PET-MAD-S 1.6 (machine-learned potential) run on Y8GeAs4S3 (R-3m, no. 166), neutral V_S defect, vs. pure elements, 32 atoms/cell finished: E_f = 5.08 eV
r²SCAN+D3(BJ) run on Sb2SeTe2 (P21/m), neutral Se vacancy, 40-atom cell, from the pure elements finished: E_f = 1.58 eV
PET-OMAD-S (machine-learned potential) run on BaLaPd2As2 (P-3m1, no. 164), neutral V_Pd defect, vs. pure elements, 24 atoms/cell finished: E_f = 1.05 eV
DFT (LDA) run on SnGe5SSe5 (Pm), neutral Se vacancy (site 5 of 5), 24-atom cell, from the pure elements (remark: doubtful: it includes the strain energy of another functional's geometry) finished: E_f = 2.71 eV